Formula & Symmetry & System & Functional & Remark & Result \\
\hline
Ga-Zn-O in the amorphous phase (Ga:Zn at. ratio 1:5) & - & O atom (bonded to 4 Zn; 3.39 Å from the defect) at an O vacancy holding one H (charge -1; as H on metal; the missing O was bonded to 4 Zn; nearest metals Zn at 1.9 Å, Zn at 2.0 Å, Zn at 2.1 Å, Zn at 2.2 Å and Zn at 3.4 Å) & r²SCAN & not checked against measurements; a learned potential made the glass; it may ionize in a larger cell; metals trap two of the electrons, and in HSE06 such forms are almost never as stable as charge +1; without the cell's charged background, about 0.2 eV higher per unit of positive charge; with the core hole its sign may differ & initial-state O 1s binding-energy shift (relative to its element's mean in the defect-free film) -0.10 eV; initial-state O 1s binding-energy shift (relative to the same atom without the defect) -0.15 eV \\
amorphous oxide with a metal composition of In:Ga:Zn = 3:2:1 & - & In atom (bonded to 5 O; 3.91 Å from the defect) at interstitial H (charge -1; as H on metal; nearest metals Ga at 1.6 Å, Zn at 1.8 Å, Ga at 2.9 Å, Ga at 3.2 Å and In at 3.4 Å) & r²SCAN & not checked against measurements; a learned potential made the glass; usually not the lowest form at this charge; without the cell's charged background, about 0.2 eV higher per unit of positive charge; with the core hole its sign may differ & initial-state In 1s binding-energy shift (relative to its element's mean in the defect-free film) 0.00 eV; initial-state In 1s binding-energy shift (relative to the same atom without the defect) 0.01 eV \\
non-crystalline Ga2O3 & - & Ga atom (bonded to 4 O; 3.90 Å from the defect) at an O vacancy holding two H (charge +2; as one H on metal and a hydroxyl; the missing O was bonded to 3 Ga; nearest metals Ga at 1.8 Å, Ga at 1.9 Å, Ga at 2.3 Å, Ga at 3.0 Å and Ga at 3.7 Å) & HSE06 on r2SCAN geometries & such values missed their lab check; a learned potential made the glass & quadrupole coupling C_Q of ⁷¹Ga 19.9 MHz \\
Al(CH3)2Cl + H2O2 → Al(CH3)(OOH)Cl + CH4 (gas-phase protonolysis) & - & - & transition-state theory with Eckart tunneling on r2SCAN-D4//ωB97X-D3(BJ) & the same calculation in ωB97M-V missed its lab check on rates & log10 of the rate constant in cm³ molecule⁻¹ s⁻¹ (100 °C, high-pressure limit) -11.4; log10 of the rate constant in cm³ molecule⁻¹ s⁻¹ (200 °C, high-pressure limit) -12.0; log10 of the rate constant in cm³ molecule⁻¹ s⁻¹ (300 °C, high-pressure limit) -12.3; log10 of the rate constant in cm³ molecule⁻¹ s⁻¹ (400 °C, high-pressure limit) -12.5 \\
O-vacancy defect near the interface between HfO2 and Ge(001) & - & 5.7 Å into the amorphous HfO2 from interface 1, the upper (001) face of Ge against HfO2, at a site bonded to 3 Hf, Fermi level at the VBM of Ge, against O2 molecules & HSE06 & one site in one model; a lower structure may be missing; not checked against measurements & formation energy (charge +2) 1.66 eV \\
antipolar Pbca HfO2 co-doped with 12.5% Al and 6.25% Si on the cation sublattice and charge-compensated by 3.12% vacancies on the O sublattice & - & no applied stress, one SQS realization with cell contents Hf26Al4Si2O62 & HSE06 on r2SCAN+rVV10 geometries & not checked against measurements & energy relative to the polar Pca21 phase -6.7 meV per formula unit \\
TiSi2 & #63 & free-standing wire, 1.23 nm across and running along [001],, 30 atoms/cell, cell formula Ti10Si20, 300 K, I ∥ wire axis, site-projected within atomic spheres & r²SCAN & very sensitive to the Fermi level & share of the ballistic conductance (on the undercoordinated atoms) 78.0 % \\
aluminum substituting for gallium near the interface of amorphous HfO2 on amorphous InGaZnO4 & - & depth in a-InGaZnO4 = 2.9 Å, relative to interface 1 & HSE06 & one site in one model; a metastable level; involves a charge at which the stack's own anions bond to each other; this method missed its lab check & transition level above valence band of amorphous InGaZnO4 (+2/+1) 1.17 eV \\
ordered Hf0.5Zr0.5O2 & #7 & C-on-O substitution adjacent to H at an interstitial site, O site, 1 Hf + 2 Zr neighbours at a mean 2.11 Å, net moment 0 μB at charge +3 and 1 μB at charge +2, metastable form at charge +2 & r²SCAN & it has rearranged away from the named sites; one charge is never the lowest (negative U); the host also self-traps holes; from an extrapolated curve; such barriers missed their lab check, and real ones can be far lower & Marcus capture barrier (hole capture at charge +2) 0.01 eV \\
quartz (SiO2) & #154 & B-on-Si substitution adjacent to a Ge-on-Si substitution, N↑ − N↓ equivalent to 2 μB at q = +1 and 1 μB at q = 0, higher-lying local minimum at q = 0 & DD-r2SCAN & - & transition level above valence band (+1/0) 1.61 eV; transition level below conduction band (+1/0) 8.97 eV \\
the aqueous cleavage of the Si-O bond of SiF3-OAl(OH)2(H2O) (a cluster model of a silicate of Al) by water (helped by H3PO4) & - & 3 further explicit waters, etchant at 1 mol/L, an alternative to the lowest path found, associative path & LC-ωPBE-D3(BJ)/SMD//B3LYP-D4 & this method missed its lab check; the metal has fewer neighbors than in many solids, so may react far more easily than its film; the metal may hold too few waters; forms with a further bridge, which can be much lower, were left out & Gibbs energy barrier at 25 °C (largest rise from the reactants or any minimum reached first) 57.2 kJ/mol \\
tetragonal SrTiO3 & I4/mcm & Mn on Ti's site, charge 0, spin 3/2, about C1 symmetry, nucleus: O with 1 Mn at 1.94 Å, 1 Ti at 1.94 Å and 3 Sr at 2.67 to 2.78 Å, 1.94 Å from the atom with the most spin & HSE06 & some of the distortion may be the host's own; its structure isn't quite that of the measured centre & net p spin on the atom (in its PAW sphere) -0.004 electrons \\
rutile TiO2 & #136 & Ru-on-Ti substitution, charge +3, spin 1/2, about Cs symmetry, nucleus: O with 1 Ru at 1.84 Å and 2 Ti at 2.11 to 2.14 Å, 1.84 Å from the atom with the most spin, mean of 4 alike & HSE06 & - & isotropic ¹⁷O hyperfine coupling a -1.86 MHz; axial ¹⁷O hyperfine coupling b (A∥ = a + 2b) -16.9 MHz; quadrupole coupling eQVzz/h of ¹⁷O -4.00 MHz; field-gradient asymmetry η 0.54; net spin on the atom (in its Voronoi cell) 0.050 electrons; net p spin on the atom (in its PAW sphere) 0.035 electrons \\
bixbyite-structure Y2O3(111) surface hydroxylated with 3.1 bridge-bonded OH per nm² & - & reaction O-H* + SiH3(NiPr2) → O-SiH3* + HNiPr2 (first ligand exchange), periodic surface cell, 1.94 nm² & HSE06-D3(BJ)//r2SCAN+rVV10 & r2SCAN+rVV10 missed its lab check on barriers; a higher saddle may lie on the way & activation barrier (from the adsorbed state) 0.89 eV; transition-state energy (relative to the separated reactants) -0.71 eV; reverse barrier (from the adsorbed products) 0.54 eV \\
gaseous ReO3Br & - & name: bromotrioxorhenium & G0W0@ωB97X-D3(BJ)//ωB97X-D3(BJ) & not checked against measurements & binding energy of occupied level 1 (counted from the highest, with levels of like energy grouped) 12.0 eV; binding energy of occupied level 2 (counted from the highest, with levels of like energy grouped) 12.3 eV; binding energy of occupied level 3 (counted from the highest, with levels of like energy grouped) 12.8 eV; binding energy of occupied level 4 (counted from the highest, with levels of like energy grouped) 13.1 eV; binding energy of occupied level 5 (counted from the highest, with levels of like energy grouped) 14.3 eV; binding energy of occupied level 6 (counted from the highest, with levels of like energy grouped) 15.6 eV \\
beta-Si3N4 & - & Si antisite on the N site adjacent to H at an interstitial site, N site with Si coordination number 3 and average bond distance 1.73 Å, supercell moment 0 μB for charge +2, 1 μB for charge +1, metastable atomic arrangement for charge +1 & DD-r2SCAN & one charge is never the lowest (negative U); the pair isn't bound at some charges; such values missed their lab check & vertical emission energy if radiative (electron capture at charge +2) 2.37 eV; vertical photoionization energy (electron release from charge +1) 5.07 eV; vertical emission energy if radiative (hole capture at charge +1) 1.89 eV; vertical photoionization energy (hole release from charge +2) 4.58 eV \\